Computed values

* rhombohedral Ni3Se2 [R32, no. 155], (10-10) surface plane, 8.6 Å film: PBEsol work function 4.9 eV
* Nb2W [I4/mmm, no. 139], (001) surface plane, 9.7 Å film: PBEsol work function 3.9 eV
* Ta4GeSi, (101) film, about 8 Å thick, with Ti for the outermost Ge: HSE06 (remark: doubtful: this k-mesh is coarse for a metal) work function 4.0 eV
* ZrAg4 [I4/m, no. 87], (110) surface plane, 9.2 Å film: HSE06 work function 4.3 eV
* Ni3Sn2 [R-3m, no. 166], (10-11) surface plane, 13.2 Å film: HSE06 work function 4.4 eV
* Au2SnBi [Pmmn, no. 59], (100) surface plane, 4.4 Å film: PBEsol (remark: doubtful) work function 4.1 eV
* FrVTe2 [C2/c, no. 15], (001) surface plane, 11.3 Å film: v2-sregTM (remark: doubtful: the cell's symmetry or starting geometry may have kept it from a lower structure) work function 4.0 eV
* Sc3Ir2In3, (10-10) film, about 13 Å thick (on the ordered crystal's own axes), with Mg for the outermost Sc: r²SCAN work function 3.9 eV
* Cu8Al3 [C2/m, no. 12], (100) surface plane, 8.0 Å film: vdW-DF3-opt2 work function 4.7 eV
* Ta2S [P4/nmm, no. 129], ultrathin sheet, 1 layer: r2SCAN+D3(BJ) work function 3.7 eV
* MnFe3Co [Cm, no. 8], (010) surface plane, 5.9 Å film: r²SCAN (remark: doubtful) work function 4.7 eV
* Pt2Pd3Cu [P4/mmm, no. 123], (110) surface plane, 5.8 Å film: r²SCAN work function 5.2 eV